r2SCAN gives V₂Cr₂Al intermetallic in C2/m a net spin moment of 0.00 μ_B/atom. r2SCAN gives Ba₃Cu intermetallic in P4/mmm a net spin moment of 0.02 μ_B/atom. r²SCAN+U gives RaEuFe2O5 in I4/mmm a net spin moment of 0.05 μ_B/atom. r²SCAN+U+rVV10 gives K₄Ti₄OI₁₂ in Cm a net spin moment of 0.00 μ_B/atom. r2SCAN predicts that Hf3TiN in Pm-3m has a net spin moment of 0.00 μ_B/atom. r2SCAN gives Li2PaWO6 in P-1 a net spin moment of 0.10 μ_B/atom. r²SCAN+U+rVV10 gives the potassium lithium vanadium chloride KLiVCl₆ in C2 a net spin moment of 0.11 μ_B/atom. r²SCAN+rVV10 predicts that the thallium cadmium neptunium chloride TlCdNpCl₆ in P3̄1c has a net spin moment of 0.44 μ_B/atom. r2SCAN predicts that MnRhSn4 in I422 has a net spin moment of 0.00 μ_B/atom. r2SCAN gives the actinium iron thorium nitride AcFeTh₂N₅ in I4/mcm a net spin moment of 0.00 μ_B/atom. r2SCAN gives LaFeN3 in P21/m a net spin moment of 0.00 μ_B/atom. r2SCAN gives FeRu4ZnGa2 in P4/mmm a net spin moment of 0.00 μ_B/atom.